When an interstitial O2 molecule in amorphous InGaZnO4 of low density (5.53 g/cm³) (at a site beside a void where it rests at charge 0 as a triplet O2 molecule, with O bonded to no metal, and O bonded to no metal, Fermi level at the conduction band minimum, against O2 gas) is calculated with HSE06 (relaxed in HSE06) (remark: a learned potential made the glass; not checked against measurements, and a related check on crystals missed; without dispersion; one site in one model; includes a lasting rearrangement of the glass), the formation energy (charge 0) is 0.49 eV and the formation energy (charge -2) is -1.02 eV. When a Se vacancy near the interface of amorphous HfO2 on monolayer WSe2 (1.6 Å into the monolayer WSe2 from interface 1, at a site bonded to 3 W, Fermi level at the VBM of monolayer WSe2, against trigonal Se) is calculated with HISS (remark: one site in one model; not checked against measurements), the formation energy (charge 0) is 3.35 eV, the formation energy (charge -1) is 4.39 eV and the formation energy (charge -2) is 6.12 eV.